First-principles data

formula  symmetry  system  functional  outward relaxation of surface Cr atoms relative to the slab center [Å]
CrAuS2  R-3m, rhombohedral  (10-11) face, half a layer of Cr termination above S  r2SCAN meta-GGA  -0.46